Simulation summary

| Crystal | Symmetry | Case | Theory | Remark | Result |
|---|---|---|---|---|---|
| CHCCHCO(a) → CHCCH(a) + CO(a) on the rhodium (100) surface | - | - | RPBE//rev-vdW-DF2 | - | intrinsic activation energy of the surface step, from the adsorbed reactant 0.65 eV; transition-state energy referenced to the vapor-phase reactant -2.46 eV |
| NiSi | Pnma | F-O pair (F off-centre on a vacant Si site and O off-centre on a vacant Ni site), MnP type structure, 96-site supercell, 2.45 Å apart, on lattice sites 2.31 Å apart, sharing no host neighbours, F beside 3 Ni, O beside 2 Si | DFT (r2SCAN) | not checked against measurements; may include binding to the vacancies beside the guests; the interaction reaches far, so further shells and periodic images may matter | binding energy of the complex (positive if association is favoured) 0.702 eV |